Computed values

At the DFT-HSE06 level, a (110)-oriented surface of CoNbTa (Fmmm) (6.4 Å thick) shows a work function of 4.19 eV.
At the DFT-r2SCAN level, V_{As}^0 (site 4 of 5) in ordered Ga0.125Al0.875P0.375As0.625 (Pm) (32 atoms/cell) shows a largest spin moment on one atom of 0.100 μB.
According to DFT (LDA), a (100)-oriented film of Bi2CsF7 (~7 Å thick, indexed on the ordered crystal's axes, outermost F replaced by Br) has an electron affinity of 4.15 eV.
At the DFT-r2SCAN level, V_{Gd}^0 (8-fold site) in BiGd3O7 (Cmcm) (supercell size: 44 atoms, reference: pure elements) (remark: doubtful: it includes the strain energy of another functional's geometry) shows a formation energy of 13.81 eV.